First-principles data

MoTiN (P3m1, No. 156), at the lattice parameters of TiMoC by r2SCAN => bulk resistivity at room temperature 21.9 μΩ·cm